With HSE12, we obtain for La2NiO2 [I4/mmm] (on the lattice of La2NiN2) (remark: without LO-TO splitting) an ω_max(Γ) of 541 cm-1.

With PET-MAD-S 1.6 (machine-learned potential), we obtain for YOsGe3 [I4mm] (remark: without LO-TO splitting) an ω_max(Γ) of 289 cm-1.